Compound & Case & Functional & Remark & Core-level C 1s binding-energy shift (relative to C bonded to O and Co in gaseous CCTBA, after adding the adsorbate-free surface's work function) [eV] \\
\hline
Ir(111)-(2×2)-O (θ = 1/4, fcc sites) & C atom (bonded to O and Co; one of 6 alike) of intact adsorbed dicobalt hexacarbonyl tert-butylacetylene, at a coverage of 0.98/nm² & RPBE ΔSCF on r2SCAN+rVV10 geometries & not checked against measurements; at best metastable, as a reacted form is lower & -1.27 \\